Simulation summary

Calculations on SrZrF6 (Fm-3m) with r2SCAN meta-GGA yield a nearest neighbours (Zr–F) of 2.02 Å and a nearest neighbours (Sr–F) of 2.42 Å.

With r²SCAN+rVV10, we obtain for C₁₁H₁₂N₂O (P2₁, #4) a nearest neighbours (C–H) of 1.08 Å, a nearest neighbours (C–O) of 1.23 Å and a nearest neighbours (C–N) of 1.28 Å.

With r2SCAN meta-GGA, we obtain for Ba₂SrF₈ (C2/m, #12) a nearest neighbours (F–F) of 1.99 Å, a nearest neighbours (Sr–F) of 2.45 Å and a nearest neighbours (Ba–F) of 2.62 Å.

With r2SCAN meta-GGA, we obtain for MnCuGa2 (P4/mmm) a nearest neighbours (Cu–Ga) of 2.65 Å and a nearest neighbours (Mn–Ga) of 2.65 Å.

With r²SCAN+rVV10, we obtain for Cs2CuPS4 (Fddd) a nearest neighbours (P–S) of 2.06 Å, a nearest neighbours (Cu–S) of 2.34 Å and a nearest neighbours (Cs–S) of 3.48 Å.

Calculations on C₁₇H₁₇BrClNO₃ (P-1, #2) with r²SCAN+rVV10 yield a nearest neighbours (C–Cl) of 1.75 Å and a nearest neighbours (C–Br) of 1.90 Å.

With r2SCAN meta-GGA, we obtain for ScMn₆Fe₆ (Immm, #71) a nearest neighbours (Fe–Fe) of 2.38 Å, a nearest neighbours (Mn–Mn) of 2.46 Å, a nearest neighbours (Mn–Fe) of 2.50 Å and a nearest neighbours (Sc–Mn) of 2.93 Å.

With r2SCAN meta-GGA, we obtain for Fe₆Zn₂Al (C2/m, #12) a nearest neighbours (Fe–Fe) of 2.42 Å, a nearest neighbours (Fe–Zn) of 2.53 Å and a nearest neighbours (Fe–Al) of 2.54 Å.

Calculations on Sr2USe4 (Pbam) with r²SCAN+rVV10 yield a nearest neighbours (U–Se) of 2.78 Å and a nearest neighbours (Sr–Se) of 3.08 Å.

With r²SCAN+rVV10, we obtain for Cs₃PdAu₂Br₉ (P-3m1, #164) a nearest neighbours (Pd–Br) of 2.59 Å, a nearest neighbours (Au–Br) of 2.68 Å and a nearest neighbours (Cs–Br) of 3.75 Å.

With r²SCAN+rVV10, we obtain for Rb₃BiU₃Se₈ (R-3m, #166) a nearest neighbours (U–Se) of 2.91 Å, a nearest neighbours (Bi–Se) of 2.96 Å and a nearest neighbours (Rb–Se) of 3.43 Å.

Calculations on Ca8MgAg2 (Immm) with r2SCAN meta-GGA yield a nearest neighbours (Ca–Ag) of 3.06 Å and a nearest neighbours (Ca–Mg) of 3.38 Å.